Computed values

With vdW-DF3-opt2, we obtain for the (110) surface of MgZrNi2Bi2 (space group I-42d) (10.9 Å film) (remark: doubtful: it includes the strain energy of another functional's geometry) a surface energy per unit area of 1.3 J m-2.
Calculations on a neutral He_i center in monoclinic Cu3 Ni1 (space group C2/m) (32 atoms per supercell) with SCAN+rVV10 yield an electronic DOS in a window of about ±0.4 eV centered on the Fermi energy of 0.444 states/eV per atom.
With r2SCAN meta-GGA, we obtain for a Zn_Ge center in monoclinic Co2 Ge1 Mg2 (space group C2/m) (site fraction 1/6) (remark: doubtful: the cell isn't fully relaxed) a substitution energy of 0.5 eV.
Calculations on ThCr2Si2-type SrCo2Si2 (space group I4/mmm) with r2SCAN meta-GGA yield an electronic DOS in a window of about ±0.2 eV centered on the Fermi energy of 0.339 states/eV per atom.
With HSE06 hybrid DFT, we obtain for the (001) surface of ZrInSn (space group Cmcm) (4.2 Å film) a work function φ of 4.1 eV.
Calculations on a Bi_Ge center (site 3 of 3) in monoclinic Ge3 Se1 Sn1 Te3 (space group Cm) (site fraction 1/18) with DFT-LDA yield a calculated largest spacing between adjacent energy levels near the Fermi level of 0.204 eV and a calculated E_gap (HOMO-LUMO) of 0.000 eV.
With HSE06 hybrid DFT, we obtain for tetragonal Bi1 Ga1 Hf1 Pt2 Zr1 (space group I-4) an effective mass of electrons of 0.68 m_0.
Calculations on tetragonal Cr1 Mo4 Ta3 (space group P4/mmm) with SevenNet-0 (machine-learned potential) yield an elastic constant C44 of 40.72 GPa, a Poisson's ratio (Hill) of 0.416, a longitudinal acoustic velocity (polycrystalline average) of 4.713 km/s, an aggregate shear-wave velocity VS of 1.783 km/s and a Debye temperature ΘD from the average sound velocity of 237.5 K.
With DFT (PBEsol), we obtain for monoclinic Au1 Cu1 F6 (space group P21/c) an arithmetic mean of the Voigt and Reuss shear moduli of 18.93 GPa, an E_Hill of 46.27 GPa, a Poisson's ratio (Hill) of 0.222, a longitudinal acoustic velocity (polycrystalline average) of 3.113 km/s, an aggregate shear-wave velocity VS of 1.861 km/s and a Debye temperature ΘD from the average sound velocity of 253.1 K.
Calculations on tetragonal Ga3 Ti12 Zn1 (space group P4/mmm) with r2SCAN meta-GGA yield an a of 4.007 Å and a length of lattice vector c of 16.00 Å.
Calculations on tetragonal Co3 Ga4 Mn1(1 1 0) surface (space group P4/mmm) (5.9 Å thick film) with HSEsol (remark: doubtful: it includes the strain energy of another functional's geometry) yield a surface energy per unit area of 1.3 J m-2.
With r2SCAN meta-GGA, we obtain for a (111) film of TaRh3 (about 11 Å thick, with Co for the outermost Rh) an electronic DOS in a window of about ±0.2 eV centered on the Fermi energy of 0.676 states/eV per atom, a spin polarization near the Fermi level of -53.95 % and a largest atomic spin magnetic moment of 1.755 μ_B.
With MACE-MPA-0 (machine-learned potential), we obtain for orthorhombic Ge1 Li2 O4 Zn1 (space group Pmn21) a cell volume per atom of 11 A^3/atom.
Calculations on MnCo5Ga6 (space group Immm) with DFT (PBEsol) yield an electronic DOS in a window of about ±0.4 eV centered on the Fermi energy of 0.638 states/eV per atom, a spin polarization near the Fermi level of -28.52 % and a largest atomic spin magnetic moment of 1.594 μ_B.
With HSE06 hybrid DFT, we obtain for orthorhombic C1 Hf2 N2 Nb2 (space group Imm2) (remark: doubtful: it includes the strain energy of another functional's geometry) a formation energy of -1.1 eV/atom.
With r2SCAN meta-GGA, we obtain for a Cr_Ti center (site 1 of 2) in D024 TiPd3 (site fraction 1/12) an a of 5.510 Å, a length of lattice vector c of 8.981 Å, a ⟨d⟩ from the doped site to its 12 NNs of 2.771 Å and a relative change in volume per atom of 0.045 %.
With DFT (PBEsol), we obtain for a neutral V_Rb center in tetragonal H4 Pt1 Rb2 (space group P42/mnm) (56 atoms per supercell) a total magnetization of the cell of 1 μ_B and a largest atomic spin magnetic moment of 0.069 μ_B.
With LDA+U, we obtain for an Au_Bi center (3-fold site) in laitakarite (Bi4Se3) (site fraction 1/16) a calculated E_gap (HOMO-LUMO) of 0.000 eV.
Calculations on Lu substituting for Ti in Ti3Sn (space group Pm-3m) (1 in 24) with BEEF-vdW yield an electronic DOS in a window of about ±0.4 eV centered on the Fermi energy of 1.498 states/eV per atom.
Calculations on monoclinic Br6 Cd1 V2 (space group C2/m) with r2SCAN+D3(BJ) yield an a of 14.12 Å, a unit-cell parameter b of 3.857 Å, a length of lattice vector c of 9.139 Å, a D_calc of 4.777 g cm⁻³, an average nearest-neighbor distance ⟨dNN⟩ of 2.656 Å and an interaxial angle β in the conventional cell of 104.3 deg.
With rev-vdW-DF2, we obtain for a two-dimensional crystal of orthorhombic Mg3 O8 Sn5 (space group Cmm2) (number of layers: 1) (remark: doubtful) an IP of 5.1 eV.
Calculations on Cd substituting for Sc in NiAs-type ScTe (space group P63/mmc) (1 in 24) with r2SCAN+rVV10 yield an electronic DOS in a window of about ±0.4 eV centered on the Fermi energy of 0.701 states/eV per atom.
With r2SCAN+D3(BJ), we obtain for a Mg_Mo center (15-fold site) in monoclinic Mo5 Si3 (space group C2/c) (site fraction 1/20) an electronic DOS in a window of about ±0.4 eV centered on the Fermi energy of 0.570 states/eV per atom.
Calculations on monoclinic C5 Ti3 V2 (space group C2/m) with r2SCAN+rVV10 yield an electronic DOS in a window of about ±0.2 eV centered on the Fermi energy of 0.323 states/eV per atom.
Calculations on rhombohedral Hf1 La1 P2 (space group R-3m) with TM yield an electronic DOS in a window of about ±0.4 eV centered on the Fermi energy of 0.356 states/eV per atom.
Calculations on rhombohedral Co2 Ru5(11-20) surface (space group R-3m) (4.0 Å thick film) with r2SCAN meta-GGA (remark: doubtful: it includes the strain energy of another functional's geometry) yield a surface energy per unit area of 2.7 J m-2.
Calculations on orthorhombic Se3 Y2(0 0 1) surface (space group Fddd) (6.0 Å thick film) with r2SCAN meta-GGA yield a surface energy per unit area of 0.6 J m-2.
Calculations on Ca5Ir3S6O6 (space group P-62m) with HSE06 hybrid DFT (remark: doubtful) yield a formation energy of -1.3 eV/atom.
With DFT (PBEsol), we obtain for tetragonal Ga2 Mg1 Sr1 Zn1(1 0 0) surface (space group I-4m2) (8.7 Å thick film) an electronic DOS in a window of about ±0.2 eV centered on the Fermi energy of 0.504 states/eV per atom.
Calculations on a Ca_Ba center (14-fold site) in hexagonal Ag3 Ba5 (space group P63/mcm) (site fraction 1/20) with AM05 yield an electronic DOS in a window of about ±0.4 eV centered on the Fermi energy of 0.871 states/eV per atom.
With DFT (PBEsol), we obtain for orthorhombic Ag9 Au2 Pt16 (space group Imm2) (dopants close together) an electronic DOS in a window of about ±0.4 eV centered on the Fermi energy of 0.929 states/eV per atom and a pair binding energy (negative = bound) of -0.037 eV.
Calculations on La2Au4Zn2AlGa (space group C222) with HSE06 hybrid DFT yield an electronic DOS in a window of about ±0.4 eV centered on the Fermi energy of 0.523 states/eV per atom and a mixing energy relative to LaAu2ZnAl and LaAu2ZnGa in the I-4m2 structure of -1.784 meV atom⁻¹.